Calculations on FeErSi (space group P4/nmm, #129) with r²SCAN yield a width of the hyperbolic range of photon energy of 0.00 eV, a chroma C* of 7, a lightness L* of 72, a redness a* of 5, a yellowness b* of 5 and a least plasma energy over polarisations of 1.82 eV. Calculations on Ga2Sc7Te2 (space group Imm2, #44) with r²SCAN+rVV10 yield a width of the hyperbolic range of photon energy of 0.00 eV, a chroma C* of 8, a lightness L* of 74, a redness a* of -1, a yellowness b* of 8 and a least plasma energy over polarisations of 0.71 eV. With r²SCAN, we obtain for MnPd2As (space group Fm-3m) a width of the hyperbolic range of photon energy of 0.00 eV, a chroma C* of 2.7, a lightness L* of 75, a redness a* of -3, a yellowness b* of 1 and a least plasma energy over polarisations of 5.11 eV. Calculations on TiZrC (space group Imma, #74) with r²SCAN yield a width of the hyperbolic range of photon energy of 0.00 eV, a chroma C* of 13, a lightness L* of 73, a redness a* of 3, a yellowness b* of 13 and a least plasma energy over polarisations of 1.73 eV. With r²SCAN, we obtain for Ti3Ge (space group I-4, #82) a width of the hyperbolic range of photon energy of 0.00 eV, a chroma C* of 3, a lightness L* of 76, a redness a* of 0.00, a yellowness b* of 3 and a least plasma energy over polarisations of 1.25 eV. With r²SCAN, we obtain for Rh5Zr3 (space group Cmcm, #63) a width of the hyperbolic range of photon energy of 0.00 eV, a chroma C* of 2, a lightness L* of 77.6, a redness a* of 2, a yellowness b* of -1 and a least plasma energy over polarisations of 2.69 eV. With r²SCAN, we obtain for Sb4AsSe7 (space group P-3m1, #164) a width of the hyperbolic range of photon energy of 0.00 eV, a chroma C* of 3, a lightness L* of 85, a redness a* of -3, a yellowness b* of 1 and a least plasma energy over polarisations of 1.47 eV. With r²SCAN, we obtain for NdPrSb (space group I4/mmm, #139) a width of the hyperbolic range of photon energy of 0.00 eV, a chroma C* of 2, a lightness L* of 71, a redness a* of -2, a yellowness b* of 1 and a least plasma energy over polarisations of 2.26 eV. Calculations on β-MoB2 (space group R-3m, #166) with r²SCAN yield a width of the hyperbolic range of photon energy of 0.00 eV, a chroma C* of 4, a lightness L* of 74, a redness a* of 0.00, a yellowness b* of 4.1 and a least plasma energy over polarisations of 5.58 eV. Calculations on Cu6Li6Na (space group Immm, #71) with r²SCAN yield a width of the hyperbolic range of photon energy of 0.00 eV, a chroma C* of 11, a lightness L* of 84, a redness a* of 8, a yellowness b* of 7 and a least plasma energy over polarisations of 4.35 eV. With r²SCAN, we obtain for HgCd2 (space group I4/mmm) a width of the hyperbolic range of photon energy of 0.00 eV, a chroma C* of 5, a lightness L* of 91, a redness a* of 0.00, a yellowness b* of -4 and a least plasma energy over polarisations of 7.95 eV. With r²SCAN, we obtain for HfRh2Si (space group Fm-3m, #225) a width of the hyperbolic range of photon energy of 0.00 eV, a chroma C* of 6, a lightness L* of 67, a redness a* of -1, a yellowness b* of -6 and a least plasma energy over polarisations of 4.10 eV.